compound & symmetry & method & result \\
\hline
Ti2RuO6 & P21/c, monoclinic & r²SCAN & E_f -2.59 eV per atom \\
TcCo2B & Cmcm & r²SCAN & magnetic moment 0.87 μB/atom \\